Simulation summary

Ag3InF8 in P1
functional: r2SCAN
Ag 4d orbital occupancy per atom: 9.5
silver 4d band centre (filled states only, valence band top at zero): -2.05 eV
In 5s orbital occupancy per atom: 0.4
indium 5s band centre (filled states only, valence band top at zero): -5.89 eV
In 5p orbital occupancy per atom: 0.5
indium 5p band centre (filled states only, valence band top at zero): -4.32 eV

trigonal CoNi7Cu4 in P-3m1
functional: r2SCAN
Co 3d orbital occupancy per atom: 7.7
occupied Co 3d band center relative to the Fermi level: -2.99 eV
Ni 3d orbital occupancy per atom: 8.8
occupied Ni 3d band center relative to the Fermi level: -2.11 eV
Cu 3d orbital occupancy per atom: 9.8
occupied Cu 3d band center relative to the Fermi level: -3.07 eV

tetragonal Sr2Zn5Ga3 in P-4m2
functional: r2SCAN
Zn 3d orbital occupancy per atom: 10
occupied Zn 3d band center relative to the Fermi level: -7.38 eV
Ga 4s orbital occupancy per atom: 1.3
occupied Ga 4s band center relative to the Fermi level: -6.39 eV
Ga 4p orbital occupancy per atom: 2.8
occupied Ga 4p band center relative to the Fermi level: -2.81 eV

HfCrIn5 in P4/mmm
functional: r2SCAN
Hf 5d orbital occupancy per atom: 3.2
occupied Hf 5d band center relative to the Fermi level: -2.43 eV
Cr 3d orbital occupancy per atom: 5.1
occupied Cr 3d band center relative to the Fermi level: -2.10 eV
In 5s orbital occupancy per atom: 1.1
occupied In 5s band center relative to the Fermi level: -6.00 eV

monoclinic AgCO2N6 in P2/c
functional: r2SCAN
N 2p orbital occupancy per atom: 2.7
nitrogen 2p band centre (filled states only, valence band top at zero): -5.54 eV

hexagonal Zr3GeN2 in P63/mmc
functional: r2SCAN
Zr 4d orbital occupancy per atom: 2.7
occupied Zr 4d band center relative to the Fermi level: -3.40 eV
Ge 4s orbital occupancy per atom: 1.4
occupied Ge 4s band center relative to the Fermi level: -8.91 eV
Ge 4p orbital occupancy per atom: 2.8
occupied Ge 4p band center relative to the Fermi level: -3.18 eV

tetragonal CaPt2GaSn in P4/nmm
functional: r2SCAN
Pt 5d orbital occupancy per atom: 9.1
occupied Pt 5d band center relative to the Fermi level: -3.62 eV
Ga 4s orbital occupancy per atom: 1.2
occupied Ga 4s band center relative to the Fermi level: -6.72 eV
Ga 4p orbital occupancy per atom: 2.3
occupied Ga 4p band center relative to the Fermi level: -3.46 eV

Cs3Br2F in Cmcm
functional: r2SCAN+rVV10
Cs 5p orbital occupancy per atom: 6.0
cesium 5p band centre (filled states only, valence band top at zero): -6.65 eV
Br 4p orbital occupancy per atom: 5.8
bromine 4p band centre (filled states only, valence band top at zero): -0.69 eV
F 2p orbital occupancy per atom: 5.9
fluorine 2p band centre (filled states only, valence band top at zero): -1.53 eV

monoclinic Cr5Se8 in C2/m
functional: r2SCAN
Cr 3d orbital occupancy per atom: 4.8
occupied Cr 3d band center relative to the Fermi level: -2.18 eV
Se 4p orbital occupancy per atom: 4.5
occupied Se 4p band center relative to the Fermi level: -2.89 eV

cubic ordered Hf0.5Zr0.5Nb2 in F-43m
functional: r2SCAN
Hf 5d orbital occupancy per atom: 2.7
occupied Hf 5d band center relative to the Fermi level: -1.10 eV
Zr 4d orbital occupancy per atom: 2.9
occupied Zr 4d band center relative to the Fermi level: -1.05 eV
Nb 4d orbital occupancy per atom: 4.4
occupied Nb 4d band center relative to the Fermi level: -1.46 eV

tetragonal Mn2CoIr in I-4m2
functional: r2SCAN
Mn 3d orbital occupancy per atom: 5.6
occupied Mn 3d band center relative to the Fermi level: -2.97 eV
Co 3d orbital occupancy per atom: 7.7
occupied Co 3d band center relative to the Fermi level: -2.56 eV
Ir 5d orbital occupancy per atom: 8.1
occupied Ir 5d band center relative to the Fermi level: -3.31 eV

Ba2Sn3Ge in Pmm2
functional: r2SCAN
Ba 5p orbital occupancy per atom: 6.0
occupied Ba 5p band center relative to the Fermi level: -13.93 eV
Sn 5s orbital occupancy per atom: 1.5
occupied Sn 5s band center relative to the Fermi level: -7.22 eV
Sn 5p orbital occupancy per atom: 3.1
occupied Sn 5p band center relative to the Fermi level: -2.40 eV

monoclinic C8H12N2S4 in P21/c
functional: r2SCAN+rVV10
S 3p orbital occupancy per atom: 3.9
sulfur 3p band centre (filled states only, valence band top at zero): -2.72 eV

orthorhombic Ta2AuZn in Cmm2
functional: r2SCAN
Ta 5d orbital occupancy per atom: 4.2
occupied Ta 5d band center relative to the Fermi level: -2.07 eV
Au 5d orbital occupancy per atom: 9.6
occupied Au 5d band center relative to the Fermi level: -5.22 eV
Zn 3d orbital occupancy per atom: 9.9
occupied Zn 3d band center relative to the Fermi level: -7.55 eV

Nb12AuSn3 in Pmmm
functional: r2SCAN
Sn 5p orbital occupancy per atom: 2.8
occupied Sn 5p band center relative to the Fermi level: -3.31 eV

orthorhombic C6H8FNO2 in P212121
functional: r2SCAN+rVV10
N 2p orbital occupancy per atom: 3.8
nitrogen 2p band centre (filled states only, valence band top at zero): -3.39 eV
F 2p orbital occupancy per atom: 5.3
fluorine 2p band centre (filled states only, valence band top at zero): -4.82 eV

monoclinic Ni3Ir in C2/m
functional: r2SCAN
Ni 3d orbital occupancy per atom: 8.8
occupied Ni 3d band center relative to the Fermi level: -2.24 eV
Ir 5d orbital occupancy per atom: 8.0
occupied Ir 5d band center relative to the Fermi level: -3.71 eV

hexagonal Ba5(O2)(PO4)3 in P63/m
functional: r2SCAN
Ba 5p orbital occupancy per atom: 5.9
barium 5p band centre (filled states only, valence band top at zero): -11.28 eV
P 3p orbital occupancy per atom: 1.1
phosphorus 3p band centre (filled states only, valence band top at zero): -5.50 eV
O 2p orbital occupancy per atom: 5.0
oxygen 2p band centre (filled states only, valence band top at zero): -3.38 eV

Rb2KMnCl6 in P21/c
functional: r2SCAN+U+rVV10
Rb 4p orbital occupancy per atom: 6.0
rubidium 4p band centre (filled states only, valence band top at zero): -9.10 eV
K 3p orbital occupancy per atom: 6.0
potassium 3p band centre (filled states only, valence band top at zero): -11.92 eV
Mn 3d orbital occupancy per atom: 5.0
manganese 3d band centre (filled states only, valence band top at zero): -3.83 eV

triclinic Mo17O47 in P1
functional: r2SCAN+U
Mo 4d orbital occupancy per atom: 3.4
occupied Mo 4d band center relative to the Fermi level: -5.95 eV
O 2p orbital occupancy per atom: 4.7
occupied O 2p band center relative to the Fermi level: -4.69 eV

orthorhombic BaMoON2 in C2221
functional: r2SCAN
N 2p orbital occupancy per atom: 4.1
nitrogen 2p band centre (filled states only, valence band top at zero): -2.48 eV

rhombohedral Cs4GeSb2Cl12 in R-3m
functional: r2SCAN+rVV10
Cs 5p orbital occupancy per atom: 6.0
cesium 5p band centre (filled states only, valence band top at zero): -8.16 eV
Ge 4s orbital occupancy per atom: 1.9
germanium 4s band centre (filled states only, valence band top at zero): -6.48 eV
Ge 4p orbital occupancy per atom: 1.6
Sb 5s orbital occupancy per atom: 1.9

KNaPrNbO5 in P4/nmm
functional: r2SCAN
O 2p orbital occupancy per atom: 4.9
oxygen 2p band centre (filled states only, valence band top at zero): -1.91 eV

triclinic C26H20N2O2S4 in P-1
functional: r2SCAN+rVV10
N 2p orbital occupancy per atom: 3.1
nitrogen 2p band centre (filled states only, valence band top at zero): -6.61 eV
S 3p orbital occupancy per atom: 4.0
sulfur 3p band centre (filled states only, valence band top at zero): -3.15 eV